Formula & Symmetry & Case & Method & Remark & Result \\
\hline
CdZn4Se5 & I-4m2 & - & DFT (r2SCAN) & signs depend on the cell's orientation & second-harmonic coefficient (d31) -25.8 pm/V \\
As1 Ca1 Cu1 O4 & No. 74 & n-type conduction & r2SCAN+SOC & - & highest power factor over relaxation time (300 K) 4.0 ×10¹⁰ W/(m K² s); highest power factor over relaxation time (600 K) 11 ×10¹⁰ W/(m K² s); highest power factor over relaxation time (900 K) 19 ×10¹⁰ W/(m K² s) \\